Computed values

Ni₂YP₂ in I4/mmm, tetragonal (r2SCAN-relaxed structure) was studied in DFT-HSE06, where its areal ballistic conductance for transport normal to the (001) plane equals 0.497 ×10¹⁵ S/m², its areal ballistic conductance for transport normal to the (100) plane equals 0.439 ×10¹⁵ S/m², its areal ballistic conductance for transport normal to the (110) plane equals 0.425 ×10¹⁵ S/m², its areal ballistic conductance for transport normal to the (101) plane equals 0.461 ×10¹⁵ S/m² and its areal ballistic conductance for transport normal to the (111) plane equals 0.441 ×10¹⁵ S/m².

Sn₇Ir₅ in I4mm, tetragonal (r2SCAN-relaxed structure) was studied in DFT-PBEsol, where its areal ballistic conductance for transport normal to the (001) plane equals 0.255 ×10¹⁵ S/m², its areal ballistic conductance for transport normal to the (100) plane equals 0.284 ×10¹⁵ S/m², its areal ballistic conductance for transport normal to the (110) plane equals 0.292 ×10¹⁵ S/m², its areal ballistic conductance for transport normal to the (101) plane equals 0.277 ×10¹⁵ S/m² and its areal ballistic conductance for transport normal to the (111) plane equals 0.284 ×10¹⁵ S/m².

Y₂B₃C₂ in Cmmm, orthorhombic (r²SCAN geometry, a < c < b setting) was studied in DFT-r2SCAN, where its areal ballistic conductance for transport normal to the (001) plane equals 0.462 ×10¹⁵ S/m², its areal ballistic conductance for transport normal to the (100) plane equals 0.504 ×10¹⁵ S/m², its areal ballistic conductance for transport normal to the (010) plane equals 0.646 ×10¹⁵ S/m², its areal ballistic conductance for transport normal to the (110) plane equals 0.515 ×10¹⁵ S/m², its areal ballistic conductance for transport normal to the (101) plane equals 0.493 ×10¹⁵ S/m² and its areal ballistic conductance for transport normal to the (011) plane equals 0.478 ×10¹⁵ S/m².

Within DFT-PBEsol, B20 rhodium monosilicide in P2₁3, cubic (remark: not checked against measurements) is found to have an areal ballistic conductance for transport normal to the (001) plane of 0.0974 ×10¹⁵ S/m², an areal ballistic conductance for transport normal to the (110) plane of 0.100 ×10¹⁵ S/m², an areal ballistic conductance for transport normal to the (111) plane of 0.102 ×10¹⁵ S/m² and a ballistic conductance per area, mean over all planes of 0.100 ×10¹⁵ S/m².

Within DFT-r2SCAN, InTaS2 in P-6m2 (r2SCAN structure) is found to have an areal ballistic conductance for transport normal to the (0001) plane of 0.213 ×10¹⁵ S/m², an areal ballistic conductance for transport normal to the (101̄0) plane of 0.377 ×10¹⁵ S/m², an areal ballistic conductance for transport normal to the (112̄0) plane of 0.375 ×10¹⁵ S/m² and an areal ballistic conductance for transport normal to the (101̄1) plane of 0.380 ×10¹⁵ S/m².

PdY in Cmcm, orthorhombic was studied in LAK (remark: not checked against measurements), where its areal ballistic conductance for transport normal to the (001) plane equals 0.742 ×10¹⁵ S/m², its areal ballistic conductance for transport normal to the (100) plane equals 0.577 ×10¹⁵ S/m², its areal ballistic conductance for transport normal to the (010) plane equals 0.397 ×10¹⁵ S/m², its areal ballistic conductance for transport normal to the (110) plane equals 0.577 ×10¹⁵ S/m², its areal ballistic conductance for transport normal to the (101) plane equals 0.691 ×10¹⁵ S/m² and its areal ballistic conductance for transport normal to the (011) plane equals 0.697 ×10¹⁵ S/m².

Within r2SCAN + SOC, PbIn₄Sr₃ in Cmcm, orthorhombic (r²SCAN geometry, a < b < c setting) is found to have an areal ballistic conductance for transport normal to the (111) plane of 0.112 ×10¹⁵ S/m².

YNiGa4 in Cmcm (r2SCAN structure, axes a < c < b) was studied in LAK, where its areal ballistic conductance for transport normal to the (111) plane equals 0.523 ×10¹⁵ S/m².